Simulation summary

| Compound | Symmetry | Case | Method | Remark | Ionization energy [eV] | lab value |
|---|---|---|---|---|---|---|
| Zn2SSe | P63mc | (10-10) surface, 10.3 Å film | PBE | - | 5.57 | - |
| monoclinic In<sub>4</sub>TeSe<sub>2</sub>S | Cm, #8 | atomically thin sheet, layer count 2 | PBE+D3(BJ) | doubtful | 5.31 | - |
| tetragonal Bi<sub>2</sub>O<sub>2</sub>Te | I4/mmm, #139 | (101) facet, film thickness 11.4 Å | r2SCAN | - | 4.13 | - |
| rhombohedral MgZn<sub>4</sub>S<sub>4</sub>Se | R3m, #160 | (11-20) facet, film thickness 3.9 Å | PBEsol+D3 | - | 6.22 | - |
| monoclinic Hf<sub>2</sub>S<sub>2</sub>SeTe | Pm, #6 | atomically thin sheet, thickness 1 layer | LDA | - | 5.20 | - |
| orthorhombic MgCd<sub>4</sub>Te<sub>5</sub> | Imm2, #44 | (100) facet, film thickness 7.0 Å | PBE | - | 5.37 | - |
| trigonal MoSeS | P-3m1, #164 | atomically thin sheet, layer count 4 | PBE | - | 5.33 | - |
| GeTe | - | (10-10)-cut slab, with a thickness of about 7 Å | PBEsol | - | 4.28 | - |
| Nb2O5 | Pmmn | (010) surface, 12.9 Å film | PBEsol | - | 5.80 | Nb2O5 (phase not stated): ionisation energy = 7.79 eV |
| orthorhombic SrCaH<sub>4</sub> | Pmc2<sub>1</sub>, #26 | (010) facet, film thickness 13.9 Å | HSE06+D3(BJ) | - | 4.50 | - |
| monoclinic HfO<sub>2</sub> | P2<sub>1</sub>/c, #14 | (001) facet, film thickness 10.3 Å | PBEsol | - | 7.12 | - |
| Si | - | (111) facet, H-passivated thin film, t = 12.6 Å | PBEsol | - | 4.74 | - |
| trigonal GaAlP<sub>2</sub> | P3m1, #156 | (11-20) facet, film thickness 9.7 Å | PBE | - | 5.62 | - |
| In4GaAs2Sb3 | Cm | (010) surface, 8.9 Å film | PBEsol+D3 | - | 4.62 | - |
| orthorhombic TeO<sub>3</sub> | Pnma, #62 | (100) facet, film thickness 10.6 Å | PBE | - | 8.91 | - |
| Si<sub>2</sub>AsP | - | atomically thin sheet | PBE | doubtful | 5.64 | - |
| GaSe | - | neutral Ga vacancy in a sheet, cell size N<sub>atoms</sub> = 64 | LDA | doubtful | 5.87 | - |
| tetragonal LaOCl | P4/nmm, #129 | (101) facet, film thickness 14.2 Å | r2SCAN | - | 6.41 | - |
| monoclinic BiSbTe<sub>3</sub> | Cm, #8 | atomically thin sheet, layer count 2 | PBEsol+D3 | - | 4.72 | - |
| rhombohedral Sb<sub>2</sub>SeTe<sub>2</sub> | R3m, #160 | atomically thin sheet, thickness 1 layer | PBE+D4 | doubtful | 5.44 | - |
| trigonal Al<sub>2</sub>PSb | P3m1, #156 | (11-20) facet, film thickness 6.1 Å | PBE+D3(BJ) | - | 5.07 | - |
| CdGeO3 | R-3c | (11-20) surface, 10.6 Å film | LAK | doubtful: the cells may differ in a second way, such as a distortion that only some of them made, so their differences needn't come from the stated change | 6.46 | - |
| InN | - | (11-20) facet, film thickness 10.6 Å | PBEsol | - | 5.37 | - |
| monoclinic Pd<sub>2</sub>TeSe<sub>3</sub> | P2<sub>1</sub>, #4 | (100) facet, film thickness 6.1 Å | PBE | - | 5.06 | - |